Calculated properties

[rev-vdW-DF2] SiH3SiHSiH3 adsorbed on the CO-precovered Si-terminated NiSi2(111) surface (7.8 CO/nm²), periodic surface cell of 1.15 square nanometres (remark: the surface itself rearranges; an adsorbed state may be short-lived; the layer has a lower arrangement that the search missed; the layer is metastable): shortest bond from adsorbate Si to surface Si = 2.38 Å, maximum Si-H bond length within the adsorbate = 1.50 Å, silicon–silicon bond length in the adsorbate = 2.36 Å